DFT (PBEsol) predicts that Cu3K2P2Rb (R-3m, no. 166) (remark: doubtful) has a static k value of 11.7.
DFT (PBEsol) gives Ba2InSb2Tl (Cm, no. 8) (remark: doubtful) a static k value of 19.0.
DFT (PBEsol) gives ordered Ba0.5Sr1.5MgAs2 (Cm, no. 8) (+1.5% uniaxial strain along [001]) (remark: doubtful) a static k value of 16.3.
DFT (PBEsol) predicts that N8Si3Zr3 (R-3m, no. 166) has a static k value of 31.6.
DFT (PBEsol) predicts that ordered Al0.5In0.5P0.5Sb0.5 (Cm, no. 8) (remark: doubtful) has a static k value of 15.1.
r2SCAN meta-GGA gives Br2F4HfK2 (C2/m, no. 12) a static k value of 5.2.
DFT (PBEsol) gives GaO3Si (P-31m, no. 162) (+2.25% shear strain between [0001] and [11-20]) a static k value of 8.3.
r2SCAN meta-GGA gives wolframite-type ScNbO4 (P2/c) (-2% uniaxial strain along [001]) a static k value of 23.9.
r2SCAN meta-GGA gives OSr (P6_3/mmc, no. 194) a static k value of 13.5. As measured, OSr (cubic, Fm-3m) has a static permittivity of 13.3.
r2SCAN meta-GGA gives Ag3KSe4Sn (P-43m, no. 215) a static k value of 8.8.
r2SCAN meta-GGA predicts that LaTlSSe (P-6m2) (on the lattice of YTlSSe) has a static k value of 18.5.
DFT (PBEsol) gives BiO6ScSr2 (R-3, no. 148) a static k value of 52.3.
DFT (PBEsol) gives ordered Sc0.5Al0.25Ga0.25N (C2/m, no. 12) (+1.2% biaxial strain in the (001) plane) a static k value of 41.2.
r2SCAN meta-GGA gives ordered InAl0.5Ga0.5BN3 (P1, no. 1) (at 3 GPa) a static k value of 11.2.
DFT-LDA gives AgGaS2 (P3m1, no. 156) (remark: doubtful) a static k value of 28.6. When AgGaS2 (chalcopyrite, I-42d) is measured, the static permittivity is 8.37.
DFT (PBEsol) predicts that GaS4ScSr (P4/nbm, no. 125) has a static k value of 11.0.